First-principles data

| Crystal | Space group | Case | Theory | Remark | ΔE_sub [eV] |
|---|---|---|---|---|---|
| monoclinic CdSbP | No. 5 | Te_Sb, on 1 of 8 sublattice sites | LDA | doubtful: it includes the strain energy of another functional's geometry | 0.18 |
| tetragonal Hf3Si2 | No. 127 | Sn_Si, on 1 of 12 sublattice sites | r2SCAN | - | 1.63 |
| In6NPAs4 | Pm | Se substituting for As (site 2 of 4), 1 in 8 | rMS-RPBEl | doubtful: it includes the strain energy of another functional's geometry | -0.32 |
| rhombohedral TaMoS4 | No. 160 | Fe_Ta, on 1 of 4 sublattice sites | rVV10 | - | 1.58 |
| InSnTe | - | Sb_Sn in a sheet, on 1 of 8 sublattice sites | PBEsol | - | 0.47 |
| orthorhombic Pd5In2Ge | No. 55 | Si_In, on 1 of 8 sublattice sites | PET-MAD-S 1.6 (machine-learned potential) | - | 0.06 |
| InVO4-I | - | Zr_In (site 2 of 2), on 1 of 4 sublattice sites | PBEsol | - | -4.37 |
| hexagonal Fe3Al2Ge | No. 194 | Ru_Fe, on 1 of 18 sublattice sites | MACE-MPA-0 (machine-learned potential) | - | -0.03 |
| PbSn2S3 | P-3m1 | In substituting for Pb, 1 in 4 | PBEsol | doubtful | 0.38 |
| hexagonal BaSi4O9 | No. 188 | Ni_Si (6-fold site), on 1 of 8 sublattice sites | HSE06 | - | 7.17 |
| HfTi2SnS8 | P3m1 | As substituting for S (site 6 of 8), 1 in 24 | rVV10 | doubtful | 2.09 |
| orthorhombic Sc2SbBi | No. 57 | Se_Bi, on 1 of 8 sublattice sites | HSE06 | - | -1.59 |
| monoclinic NbW3S3Se5 | No. 6 | N_S (site 2 of 3), on 1 of 6 sublattice sites | r²SCAN+SOC | doubtful: it includes the strain energy of another functional's geometry | 1.67 |
| orthorhombic RuAl6 | No. 63 | Co_Ru, on 1 of 4 sublattice sites | r2SCAN | - | 1.26 |
| monoclinic In5Ga2As7 | No. 8 | Zn_In (site 4 of 5), on 1 of 15 sublattice sites | PBEsol | - | 0.45 |
| monoclinic SiO2 | No. 9 | Ge_Si (site 2 of 2), on 1 of 16 sublattice sites | r2SCAN | - | 3.95 |